We ran r²SCAN on r²SCAN+rVV10 geometries on a C atom (in C4H12HfN2; bonded to 3 H and N; one of 4 alike) of the adsorbed product of the step O-H* + O-Hf(NMe2)3* → (O)2Hf(NMe2)2* + HNMe2 (earlier: Hf(NMe2)4 binds at O-H and loses NMe2 as HNMe2) on hydroxylated m-HfO2(-111) with terminal and bridging OH coverages of 2.3 and 2.3 nm⁻² (surface coverage 0.76 nm⁻²) (remark: the product may have lower forms) and found that its Bader charge on C in the ground state is 0.36 e, its final-state Bader charge of C, including the core-hole charge is -0.74 e, its screening electrons gained by the adsorbate with the core hole (Bader count, which overstates charge transfer) is 0.15 and its initial-state ΔBE(C 1s) range across like atoms (max − min) is 0.50 eV.
When tricarbonyl(1,3-cyclohexadiene)ruthenium adsorbed on a full inhibitor layer of trimethoxy(propyl)silane (bound by Si(nPr)(OMe)3 → SiC6H15O3* + ½ H2; 1.9 per nm²), less one molecule per cell, on clean Ru(0001) (A = 1.57 nm² per cell) is calculated with transition-state theory on optB88-vdW//r²SCAN+rVV10 (remark: not checked against measurements; with estimated vibrations), the Arrhenius desorption activation energy of the intact molecule at 250 °C is 1.08 eV, the log10 of the rate constant for non-dissociative desorption in s⁻¹ at 150 °C is 5.2, the log10 of the rate constant for non-dissociative desorption in s⁻¹ at 250 °C is 7.6 and the log10 of the rate constant for non-dissociative desorption in s⁻¹ at 350 °C is 9.3.
We ran scalar-relativistic Hartree-Fock on an isolated neutral Sc–Cr atom pair (lowest-energy state found, with respect to the isolated atoms) (remark: not checked against measurements) and found that its interaction potential at an internuclear distance of 1.8 Å is 4.954 eV and its interaction potential at an internuclear distance of 2 Å is 3.189 eV.
When a surface Si atom (bonded to 4 Ni and Si, and to Si of the adsorbate; 0.1 Å above the adsorbate-free surface's top heavy atom) beside reacted SiMeCl3 (split into CH3Cl2Si (on Ni and Si) and Cl (on Si)) on pristine (010) facet of Pnma NiSi (smallest lattice constant b) (surface coverage 0.89 nm⁻²) is calculated with r²SCAN on r²SCAN+rVV10 geometries (remark: the thin slab distorts; the surface is metastable, as it has a lower form; other products may be lower), the Bader charge on Si in the ground state is 0.40 e and the final-state Bader charge of Si, including the core-hole charge is -0.79 e.
We ran optB88-vdW//rev-vdW-DF2 on the reaction Ir(cod)* → Ir(cyclo[CH2CH2CHCHCH2CHCHCH])* + H* on Al/Ir-terminated IrAl(110) (cod: 1,5-cyclooctadiene) (remark: this method puts whole depositions too far uphill) and found that its reaction energy E_rxn, non-interacting separate adsorbates is 0.21 eV.
When a substitutional Pt dopant in silver (Fm-3m, No. 225) is calculated with LAK + defect scattering theory (remark: spin-orbit coupling would change it), the residual resistivity per atomic percent in the dilute limit is 1.04 μΩ cm per at.%.
We ran r²SCAN+rVV10 on a free-standing rock-salt (Fm-3m) MgO(100) slab with 8 cation layers (double-sided adsorption, 2 HF per side per (2×2) cell of 35 Å²) (remark: not checked against measurements) and found that its layer-averaged bond length for cation layer 1 (layer 1 outermost, both faces averaged) is 2.074 Å, its layer-averaged bond length for cation layer 2 (layer 1 outermost, both faces averaged) is 2.088 Å, its layer-averaged bond length for cation layer 3 (layer 1 outermost, both faces averaged) is 2.095 Å and its layer-averaged bond length for cation layer 4 (layer 1 outermost, both faces averaged) is 2.094 Å.
When Ta on Si's site in α-Si3N4 (P31c) (on the 6c site with 4 N neighbours at a mean 1.74 Å) is calculated with HSE06 (remark: spin-orbit coupling matters here, and is left out; less sure for a partly filled d or f shell; the carriers may be the host's own; a charge may not be stable; the host's gap may be too narrow; this method missed its lab check), the (3-/4-) level relative to the valence band maximum is 5.82 eV and the (3-/4-) level's depth below the conduction band minimum is 0.31 eV.
When the (111) surface of Al3Lu in the L1_2 structure after adsorption of one H atom per simulation cell (slab supercell with a 120 Å² surface area per side) is calculated with r2SCAN (remark: not checked against measurements), the share of surface-reflected electrons that conserve k∥ is 0.91 and the fraction of electron reflection that is interband is 0.32.
When wurtzite Al0.83Sc0.17N doped with 2.08% In on the cation sites (zero external stress, single Al39Sc8InN48 SQS cell, concerted ferroelectric switching via layered hexagonal geometry) is calculated with HSE06 on r²SCAN+rVV10 geometries, the theoretical bandgap energy (at the transition state) is 3.57 eV.
When an In atom (neighbours O at 2.08, 2.10, 2.17, 2.21 and 2.22 Å; nearest metal Zn at 2.92 Å; 1.98 Å from the defect) at an O vacancy (charge +1; the missing O was bonded to 3 In; nearest metals In at 2.0 Å, In at 2.0 Å, In at 2.3 Å, Zn at 3.4 Å and Zn at 3.5 Å) in amorphous oxide of In and Zn in the atomic ratio 5:1 is calculated with r2SCAN (remark: a learned potential made the glass; it may ionize in a larger cell; this form is never the stable one in HSE06), the s-projected atomic spin population (PAW sphere) is 0.008 electrons, the on-site p spin magnetisation within the PAW radius is 0.005 electrons and the net spin of d character in the atom's projector augmented-wave sphere is 0.004 electrons.
We ran r²SCAN+rVV10 on the reaction Si-H + H2S → Si-SH + H2 of one molecule with one Si-H bond in hydrogenated amorphous silicon carbon nitride (SiCN:H) with 39 at.% H (model composition Si36N22C28H54) (one 1.5 Å bond chosen for a low-energy saddle point, first coordination shell 2 H + 1 N + 1 C around the attacked Si and 1 Si around the leaving H) (remark: this method missed its lab check on reaction energies; the glass is a bond-switching model) and found that its Gibbs free energy of reaction at 25 °C with the byproduct released to the gas phase and each gas at 1 bar is -0.53 eV, its Gibbs free energy of reaction at 400 °C with the byproduct released to the gas phase and each gas at 1 bar is -0.41 eV and its Gibbs free energy of reaction at 900 °C with the byproduct released to the gas phase and each gas at 1 bar is -0.30 eV.
When a vacancy of O next to interstitial H in monoclinic ZrO2 (P21/c) (charge -2, spin 1/2, on the O site with 4 Zr at a mean 2.21 Å, about C1 symmetry, nucleus: Zr with 1 H at 2.07 Å and 6 O at 2.07 to 2.31 Å, 3.27 Å from the atom with the most spin) is calculated with PBEsol on HSE06 geometries (remark: hardly checked against measurements for such a metal; the orbital term is left out, and may be large; the isotropic part lacks core polarization), the ⁹¹Zr anisotropic hyperfine coupling constant b (A∥ = a + 2b) is 4.19 MHz.
When N,N'-dimethylacetamidinate on RhAl(110) with mixed Al–Rh termination (1.01 nm² cell, Me-amd: N,N'-dimethylacetamidinate) is calculated with RPBE//rev-vdW-DF2 (remark: not checked against measurements), the Ē_f per adsorbate (θ = 1.0 nm⁻², zero of energy: CH4(g), NH3(g), H2(g)) is 5.15 eV, the Ē_f per adsorbate (θ = 2.0 nm⁻², zero of energy: CH4(g), NH3(g), H2(g)) is 5.41 eV, the Ē_f per adsorbate (θ = 3.0 nm⁻², zero of energy: CH4(g), NH3(g), H2(g)) is 5.65 eV and the Ē_f per adsorbate (θ = 4.0 nm⁻², zero of energy: CH4(g), NH3(g), H2(g)) is 6.20 eV.
We ran r2SCAN on Se on O's site in alpha-quartz SiO2 (P3221) (net spin 1 μB at charge -1 and 0 μB at charge -2, in a metastable form at charge -2) (remark: one charge is never the lowest (negative U); it has rearranged away from the named sites; one vibration describes it poorly; one charge would lose its carrier to a band; such barriers missed their lab check, and real ones can be far lower) and found that its classical e⁻ capture barrier (CCD curve crossing, q_initial = -1) is 1.23 eV.
When Ca2Pd3Ge (R-3m, No. 166) is calculated with HSE06 (remark: not checked against measurements), the (ρ₀λ)_a, constant mean free path is 34.6 ×10⁻¹⁶ Ω m², the ρ₀λ product along c (constant mean free path approximation) is 17.9 ×10⁻¹⁶ Ω m² and the direction-averaged ρ₀λ product (constant mean free path approximation) is 26.4 ×10⁻¹⁶ Ω m².